When a neutral zinc vacancy defect (Vac(Zn)) (site 1 of 4) in MgZn4O5 (space group Cm) (30-atom cell, from the pure elements) is calculated with MACE-MPA-0 (machine-learned potential), the E_form is 4.54 eV.
When a neutral Li-on-As antisite in LiCoAs (space group P4/nmm) (24-atom cell, from the pure elements) is calculated with MACE-MPA-0 (machine-learned potential), the E_form is 2.33 eV.
When a neutral sulfur vacancy defect (Vac(S)) in Sn3SSe2 (space group P-3m1) (24-atom cell, from the pure elements) is calculated with rev-vdW-DF2 (remark: doubtful: it includes the strain energy of another functional's geometry), the E_form is 2.13 eV.
We ran LAK on a neutral carbon vacancy defect (Vac(C)) in HfWCN (space group P3m1) (36-atom cell, from the pure elements) (remark: doubtful: it includes the strain energy of another functional's geometry) and found that its E_form is 2.45 eV.
We ran PET-OMat-S (machine-learned potential) on a neutral selenium-on-tellurium antisite defect (Se(Te)) in Pb4Se3Te (space group R-3m) (32-atom cell, from the pure elements) and found that its E_form is -0.27 eV.
We ran DFT (LDA) on a neutral tellurium vacancy defect (Vac(Te)) in Pb4S2SeTe (space group P-1) (32-atom cell, from the pure elements) (remark: doubtful) and found that its E_form is 1.85 eV.
We ran PET-OMat-S (machine-learned potential) on a neutral sodium vacancy defect (Vac(Na)) (next to 1 Bi, 10 Na and 3 Tl) in Na6TlBi (space group R-3m) (32-atom cell, from the pure elements) and found that its E_form is 0.31 eV.
We ran DFT-PBE on a neutral calcium vacancy defect (Vac(Ca)) in CaHfO2F2 (space group R3m) (24-atom cell, from the pure elements) (remark: doubtful: it includes the strain energy of another functional's geometry) and found that its E_form is 10.41 eV.
We ran DFT-PBEsol on a neutral gallium vacancy defect (Vac(Ga)) in Th2Ga (space group I4/mcm) (24-atom cell, Th-rich) and found that its E_form is 0.88 eV.
When a neutral ruthenium interstitial (Ru(i)) in skutterudite LaRu4P12 (34-atom cell, from the pure elements) is calculated with DFT-r2SCAN, the E_form is 1.36 eV.
We ran PET-OMat-S+D3(BJ) (machine-learned potential) on a neutral arsenic-on-indium antisite defect (As(In)) in InAlAsSb (space group Pmm2) (32-atom cell, from the pure elements) and found that its E_form is 1.21 eV.
When a neutral Na vacancy (site 2 of 2) in Na2Cd3S4 (space group P-43m) (36-atom cell, from the pure elements) is calculated with PET-MAD-S 1.6 (machine-learned potential), the E_form is 3.65 eV.